Within HSE06 hybrid DFT, Be on the Ga site in beta-Ga₂O₃ (space group C2/m) (Ga site with O coordination number 4 and average bond distance 1.84 Å, supercell moment 1 μB for charge 0, 0 μB for charge -1) is found to have a (0/-1) CTL above the VBM of 1.20 eV and a (0/-1) CTL below the CBM of 3.01 eV.